- EuGd$_2$O$_3$ (Imm2, no. 44): MACE-MPA-0 (machine-learned potential) Hill-averaged shear modulus G$_H$ 32.00 GPa, Young's modulus E in the Hill approximation 84.40 GPa
- Ni$_3$PdSi$_4$ (Pm, no. 6): PET-OMat-S (machine-learned potential) Hill-averaged shear modulus G$_H$ 60.21 GPa, Young's modulus E in the Hill approximation 160.2 GPa
- GaInO$_6$Y$_2$ (P$\bar{6}$m2, no. 187): MACE-MPA-0 (machine-learned potential) Hill-averaged shear modulus G$_H$ 63.02 GPa, Young's modulus E in the Hill approximation 166.6 GPa, single-crystal elastic constant C11 221.7 GPa, single-crystal elastic constant C12 112.3 GPa, single-crystal elastic constant C13 127.2 GPa, single-crystal elastic constant C33 223.7 GPa
- Cd$_2$SeTe (P3m1, no. 156): PBEsol Hill-averaged shear modulus G$_H$ 14.00 GPa, Young's modulus E in the Hill approximation 38.09 GPa, single-crystal elastic constant C11 65.14 GPa, single-crystal elastic constant C12 37.88 GPa, single-crystal elastic constant C13 32.00 GPa